Calculated properties

HSE06 hybrid DFT gives a Sr$_2$Ca$_2$Mg(100) slab (space group I4/mmm) (8.3 Å slab) a theoretical energy band gap of 0.00 eV.